Relaxed structures from a DFT study of a free-standing (210) film of 3 cation layers cut from antipolar orthorhombic (Pbca) ZrO2; indexed on a 10.1 × 5.3 × 5.1 Å cell, bare

They can include metastable forms, forms that only their symmetry keeps from distorting, and reference structures, such as a clean host or a free molecule. Many lattices were held, and may come from another functional. Learned potentials proposed many of the starting structures, and made any amorphous part.

A film (24 O and 12 Zr atoms), relaxed in r2SCAN+rVV10:
36
Lattice="5.0853 0 0 0 14.5656 0 0 0 19.2" pbc="T T F"
O 3.275 5.605 7.001
O 3.925 2.269 7.067
O 5.061 13.476 7.338
O 0.623 10.724 7.489
O 0.617 7.833 7.577
O 2.695 12.998 7.618
Zr 3.72 0.388 7.732
O 3.192 9.34 7.653
Zr 3.876 7.238 7.915
Zr 3.879 11.334 7.922
Zr 3.79 3.988 8.076
O 1.869 0.786 8.489
Zr 1.346 9.307 8.666
Zr 1.189 13.245 8.923
O 4.84 5.69 9.111
O 4.55 0.187 9.6
O 4.834 2.986 9.567
O 2.416 3.856 9.555
O 2.61 7.469 9.6
O 2.418 11.081 9.644
O 4.836 11.953 9.631
O 4.841 9.248 10.088
Zr 1.191 1.699 10.277
Zr 1.347 5.633 10.531
O 1.869 14.157 10.71
Zr 3.792 10.949 11.123
Zr 3.88 3.605 11.277
Zr 3.876 7.699 11.284
O 3.192 5.598 11.546
Zr 3.72 14.554 11.468
O 2.695 1.942 11.584
O 0.617 7.105 11.622
O 0.624 4.214 11.708
O 5.061 1.466 11.861
O 3.927 12.671 12.13
O 3.277 9.333 12.199
